Simulation summary

At the PET-OMat-S (machine-learned potential) level, Zr₂GaC (R3m) shows a lowest optical phonon at the zone centre (negative if imaginary) of 89.65 cm⁻¹.

According to DFT-PBEsol, an Ir dopant on a Rh site in Hf₃Rh₂Co (P4/mmm) (Ir doping level: 25%) (remark: doubtful) has a density of states within about 0.4 eV of the Fermi level of 0.842 states/eV per atom, a net spin moment of the cell of 0.047 μB and a largest spin moment on one atom of 0.782 μB.

According to r2SCAN+SOC, a neutral vacant Ga site (site 3 of 4) in La₂AgGa₁₀ (C2/m) (supercell of 26 atoms) has a density of states within about 0.4 eV of the Fermi level of 0.315 states/eV per atom.

According to HISS, Sr2SiO4 (P21/m) has a calculated smallest direct gap of 7.117 eV.

At the SOGGA level, HfTiN (P3m1) (remark: doubtful: it includes the strain energy of another functional's geometry) shows an energy of formation of -1.37 eV/atom.

According to DFT-HSE06, the (10-10) surface of CsVI3 (P63/mmc) (6.9 Å film) (remark: not the ground state) has a net moment of 0.60 μB/atom.

At the DFT-r2SCAN level, HfTi₂N₂ (Immm) shows a calculated band gap of 0.00 eV.

According to optB86b-vdW, BaRh2In (R-3m) (remark: doubtful: it includes the strain energy of another functional's geometry) has an energy of formation of -0.28 eV/atom.